DFT results

PBE0-D3(BJ) gives the gas-phase reaction Hf(NiPr2)4 → Hf(NHiPr)(NiPr2)3 + propene a magnitude of the imaginary vibrational frequency at the first-order saddle point of 895 cm⁻¹, a TS C-H bond distance (cleaving bond) of 1.707 angstrom, a TS N-C bond distance (cleaving bond) of 1.563 angstrom and a R_TS(N-H) for bond formation of 1.143 angstrom.
optB88-vdW//rev-vdW-DF2 gives the bimolecular surface reaction of MoCl₅ and AlH₂ adsorbates to MoCl₄ and AlH₂Cl adsorbates on the (110) face of molybdenum (remark: this method puts whole depositions too far uphill) a ΔE_r (each adsorbed species calculated separately) of -1.22 eV.
HSE06+D3(BJ)//r2SCAN+rVV10 predicts that Cu_4 cluster on the clean GaN(10-10) surface (unreacted on the surface) (remark: the same calculation in r2SCAN+rVV10 missed its lab check; the flat form isn't level) has an energy of the heaped or upright form less the flat-lying form of 0.56 eV.
DFT-r2SCAN gives the aluminum-nitrogen pair (Al_In–N_O) in bixbyite In₂O₃ (lowest-energy configuration for each charge state) (remark: the supercell may bias an open shell's anisotropy; not checked against measurements) a min. slope of formation energy vs. (001) biaxial tensile strain across orientational variants of the defect, charge 0 of 76 meV/%, a largest (most positive or least negative) strain derivative of the formation energy among defect orientations, (001) biaxial tension, q = 0 of 129 meV/%, a strain derivative of the defect formation energy for uniaxial stress along [110] (tensile strain positive), charge state 0, minimum over defect orientations of 22 meV/% and a dE_f/dε for uniaxial stress ∥ [110] (ε > 0 in tension, q = 0, max. over orientations) of 51 meV/%.
r2SCAN ΔSCF on r2SCAN+rVV10 geometries gives a surface N atom (bonded to 5 Ti, and to C of the adsorbate; 0.1 Å below the adsorbate-free surface's top heavy atom) beside intact adsorbed CO2 on bare (100) face of TiN (coverage 0.86 × 10¹⁴ cm⁻²) (remark: its lab check passed, but had no case like this) a N 1s binding energy (referenced to the Fermi level, calibrated to one measured line) of 397.86 eV, a N 1s CLS relative to the substrate component of 0.64 eV, an initial-state contribution to the N 1s core-level shift relative to the substrate peak of 0.14 eV and a N 1s core-level shift from the substrate line (final-state part only) of 0.50 eV.
r2SCAN-D4//PBE0-D3(BJ) gives the gas-phase reaction BBr3(NMe3) → BBr3 + NMe3 (remark: this method missed its lab check) a BDE at 298 K of 124.5 kJ/mol.
harmonic transition-state theory on rev-vdW-DF2 gives Cl atom transfer from adsorbed Nb(CH₃)₃Cl to the Si-terminated NbSi₂(10-12) surface, leaving Nb(CH₃)₃* (remark: this method missed its lab check on barriers; the barrier may be far too high, as the path may not begin at the reactant's lowest pose) a log10 of the forward rate constant in s⁻¹ at 200 °C of 7.9, a log10 of the forward rate constant in s⁻¹ at 300 °C of 8.7 and a log10 of the forward rate constant in s⁻¹ at 400 °C of 9.3.
PBE0-D3(BJ) predicts that the gas-phase reaction GaF3(NH3) → GaF3 + NH3 (remark: this method missed its lab check) has a BDE at 298 K of 151.4 kJ/mol and a molar reaction entropy Δ_rS_m at 298 K and 1 bar of 134 J/(mol K).
ωB97M-V//ωB97X-D3(BJ) predicts that the gas-phase ion-pair formation e⁻ + GeH2Et → GeHEt⁺ + H⁻ + e⁻ (remark: not checked against measurements) has an E_th (thermochemical, 0 K) of 9.71 eV.
HSE06 on r2SCAN geometries gives the I_2 stacking fault on (0001) in InN [P6₃mc, no. 186] (ε_xx = ε_yy = −2% with x and y in the plane, one per 52 Å in a periodic cell) (remark: not checked against measurements) a calculated band-gap shrinkage of 0.051 eV, a valence band maximum relative to that of the perfect crystal of 0.027 eV, a conduction band minimum relative to that of the pristine bulk of -0.023 eV and a calculated band gap of the perfect crystal of 0.671 eV.
scalar-relativistic r2SCAN gives a single gas-phase pair of neutral Br and Hg atoms (different orbitals for different spins, lowest state found) a mean-square total spin ⟨S²⟩ at a distance of 0.8 Å of 0.76, a mean-square total spin ⟨S²⟩ at a distance of 0.9 Å of 0.75, a mean-square total spin ⟨S²⟩ at a distance of 1 Å of 0.75, a mean-square total spin ⟨S²⟩ at a distance of 1.1 Å of 0.75, a mean-square total spin ⟨S²⟩ at a distance of 1.2 Å of 0.75 and a mean-square total spin ⟨S²⟩ at a distance of 1.3 Å of 0.75.
r2SCAN+rVV10 gives ZrCp(NMe2)3 adsorbed on bare α-quartz SiO2(0001), closed by siloxane bridges (molecularly adsorbed at 0.70 per nm²) (remark: not checked against measurements) an E_ad (negative values indicate attraction to the surface) of -0.65 eV.
r2SCAN ΔSCF on HSE06 geometries gives a Ga atom (bonded to 4 N at 1.89 to 2.20 Å; 2.0 Å from the defect's centre; 3.2 Å into the GaN from the interface at the N face (000-1) of GaN) at interstitial H (charge +1; 5.2 Å into the GaN from the interface at the N face (000-1) of GaN) in a stack of SiO2 on the polar faces of GaN (remark: atoms' shifts narrowly missed their lab check; one small model of the interface) a ΔBE (Ga 2p, same atom, with defect minus without) of 0.99 eV.
PBEsol ΔSCF on r2SCAN+rVV10 geometries gives an N atom (bonded to 2 C and Sn) of intact adsorbed Sn(NMe2)4 on InGaZnO₄ (amorphous, 6.9 surface OH per nm²) (coverage 0.86 × 10¹⁴ cm⁻²) (remark: its lab check passed, but had no case like this; one small patch, and a learned potential made the glass; the surface is metastable, as it has a lower form; at best metastable, as a reacted form is lower) a N 1s BE (vs. E_vac of the adsorbate-free surface, one-point calibration to experiment) of 403.14 eV.
PBE0-D3(BJ)/SMD//B3LYP-D4 gives the aqueous cleavage of the Si-Si bond of SiH2(OH)-SiH2CH3 (a cluster model of carbon-doped silicon) by HF2⁻ (1 M etchant, 3 more waters treated explicitly, associative channel) (remark: this method missed its lab check) a ΔG‡ at 25 °C (maximum rise in G from the reactants or any prior minimum) of 92.5 kJ/mol and a log10 of the Eyring rate constant per bond (s⁻¹) at 25 °C and 1 M etchant of -3.4.
r2SCAN+rVV10 on r2SCAN geometries gives an excess Cu atom in non-crystalline GeSe (midgap Fermi level) (remark: not checked against measurements; a learned potential made the glass; no lower charge was tried) a preferred charge state of -1 e.
r2SCAN+rVV10 gives atomic O adsorbed on bare TiC(100) (coverage 0.82 per nm²) a net atoms-in-molecules (Bader) charge on the adsorbate of -1.16 e, a ΔΦ of 0.08 eV and an absolute value of the Hirshfeld magnetic moment on the adsorbate of 0.00 μB.
RPBE + defect scattering theory gives silicon on the aluminum site (Si_Al) in Al₃Zr [I4/mmm, no. 139] (Al sublattice 4d, Strukturbericht D0_23) (remark: not checked against measurements) an isotropic average of the dilute-limit defect resistivity per at.% of 2.31 μΩ cm per at.%.
DFT-HSE06 gives manganese on the zinc site (Mn_Zn) in wurtzite ZnO [P6₃mc, no. 186] (charge +2, spin 3/2, about Cs symmetry, nucleus: O with 1 Mn at 1.77 Å and 3 Zn at 2.13 to 2.14 Å, 1.77 Å from the atom with the most spin) a ¹⁷O Fermi contact term of -1.81 MHz, an anisotropic ¹⁷O hyperfine coupling constant b (A∥ = a + 2b) of 7.46 MHz, a nuclear quadrupole coupling constant of ¹⁷O of -5.10 MHz, a η_Q of 0.21, a N↑ − N↓ in the atom's Voronoi cell of -0.010 electrons and a l = 1 component of the spin population in the atom's PAW sphere of -0.025 electrons.
optB88-vdW//r2SCAN+rVV10 gives the reaction [CH3S]* + HfCl4 → Cl* + [CH3S]HfCl3 at a full inhibitor layer of methanethiol (bound by MeSH → CH3S* + ½ H2; 6.1 per nm²) on bare copper(111) (1.48 nm² supercell) (remark: not checked against measurements; from a constrained structure, not a true saddle) an E_TS − E(separated reactants) of -0.34 eV and an E_a from the adsorbed state of 0.55 eV.
r2SCAN on r2SCAN+rVV10 geometries predicts that reacted HCl (split into Cl (on Hf) and H (on O)) on bare m-HfO₂(-111) surface (coverage 0.76 × 10¹⁴ cm⁻²) (remark: other products may be lower) has an adsorbate-induced vacuum level shift relative to the adsorbate-free surface of 0.09 eV.
non-spin-polarized r2SCAN+rVV10//rev-vdW-DF2 gives *BH₂N(C(CH₃)(NCH₃))(CH₃) → *Me-amd + *BH₂ over Ru(0001) (Me-amd: N,N'-dimethylacetamidinate) (remark: the same calculation in rev-vdW-DF2 missed its lab check; these minima needn't be the lowest) a forward barrier height from the neighbouring reactant-side minimum to the transition state of 0.784 eV and a reverse barrier from the local minimum just after the transition state of 0.375 eV.
transition-state theory on ωB97M-V//r2SCAN+rVV10 gives the ligand transfer F* + Al(CH3)3 → CH3* + AlF(CH3)2, which hands CH3 to a top Y atom (originally bonded to 8 F) on (010) facet of YF₃ (1.66 nm² surface cell) (remark: r2SCAN+rVV10 missed its lab check on barriers; a higher saddle may lie on the way; a lower path may exist; the products lie above the transition state; the saddle may be that of another motion) a log10 of the gas-surface reaction rate per open site in s⁻¹ at 1 Torr and 250 °C, gas phase as the initial state of -0.4, a log10 of the gas-surface reaction rate per open site in s⁻¹ at 1 Torr and 350 °C, gas phase as the initial state of -0.3, a log10 of the kinetic constant in s⁻¹ for the adsorbed molecule passing over the barrier at 150 °C of -0.9, a log10 of the kinetic constant in s⁻¹ for the adsorbed molecule passing over the barrier at 250 °C of 1.8 and a log10 of the kinetic constant in s⁻¹ for the adsorbed molecule passing over the barrier at 350 °C of 3.6.
harmonic transition-state theory on rev-vdW-DF2 predicts that BHF* → BF* + H* on Ir(211) (remark: this method missed its lab check on barriers; the saddle is mainly another motion than the bond's breaking) has a log10 of the forward rate constant in s⁻¹ at 200 °C of 12.5, a log10 of the forward rate constant in s⁻¹ at 300 °C of 12.5, a log10 of the forward rate constant in s⁻¹ at 400 °C of 12.6 and a log10 of the backward rate constant in site⁻¹ s⁻¹ at 300 °C and unit coverages of -0.8.
HSE06 on r2SCAN geometries predicts that an O atom (bonded to 1 In and 3 Zn; 3.90 Å from the defect) at an O vacancy (charge +2; the missing O was bonded to 1 In, 1 Ga and 2 Zn; nearest metals Zn at 1.9 Å, Ga at 2.0 Å, In at 2.0 Å, Zn at 2.7 Å and Zn at 3.7 Å) in amorphous InGaZnO_x (In/Ga/Zn molar ratio 2/1/1) (remark: such values missed their lab check; a learned potential made the glass; includes a lasting rearrangement of the glass) has an oxygen-17 quadrupolar coupling C_Q of -2.08 MHz.
DFT-r2SCAN gives the Σ75 (7-51)[11-2] symmetric tilt grain boundary in fcc Al (remark: this method missed its lab check) a σ_GB (grain boundary energy) of 0.560 J/m² and an interfacial excess volume per unit area of 0.31 angstrom.
r2SCAN+rVV10 gives Br₂-adsorbed hydroxylated α-Al₂O₃ (0001) surface, 15.3 bridging OH groups/nm² (molecularly adsorbed at 0.73 per nm²) a net atoms-in-molecules (Bader) charge on the adsorbate of -0.16 e and a vacuum level shift upon adsorption of 0.81 eV.
a collision-limit estimate on CCSD(T)//PBE0-D3(BJ) predicts that the gas-phase reaction [BaI2]2 → 2 BaI2 (remark: not checked against measurements) has a log10 of an upper bound on the high-pressure rate constant in s⁻¹ at 200 °C of -5.0, a log10 of an upper bound on the high-pressure rate constant in s⁻¹ at 300 °C of -0.6 and a log10 of an upper bound on the high-pressure rate constant in s⁻¹ at 400 °C of 2.5.
DFT-r2SCAN predicts that the Σ7 (111) twist grain boundary in diamond-cubic Ge (remark: not checked against measurements; may depend on the cell's size) has a work of separation of 1.92 J/m².
r2SCAN+rVV10 predicts that Mg+Ti co-substituted rocksalt GaN (cation-site fractions: 25% Mg, 25% Ti) (no applied stress, one SQS realization with cell contents Ga₂₄Mg₁₂Ti₁₂N₄₈) (remark: not checked against measurements) has a lattice constant a of 4.247 angstrom.
scalar-relativistic r2SCAN gives a single gas-phase pair of neutral Zr and La atoms (stationary La atom bombarded by Zr at the stated lab energy, classical treatment, repulsive wall only, lowest state found) (remark: not checked against measurements) a −(1/N)(dE/dx)_n at E = 166 eV of 437 eV Å², a −(1/N)(dE/dx)_n at E = 497 eV of 837 eV Å², a −(1/N)(dE/dx)_n at E = 1657 eV of 1520 eV Å² and a −(1/N)(dE/dx)_n at E = 4970 eV of 2460 eV Å².
RPBE + harmonic transition-state theory on rescaled rev-vdW-DF2 geometries and vibrations predicts that oxygen in-diffusion at W(110) (1.8 O atoms/nm², from its most stable site on the surface to that 2.15 to 4.3 Å deep) has a log₁₀ k (T = 200 °C, k in s⁻¹) of -46.5, a log₁₀ k (T = 300 °C, k in s⁻¹) of -36.2 and a log₁₀ k (T = 400 °C, k in s⁻¹) of -28.9.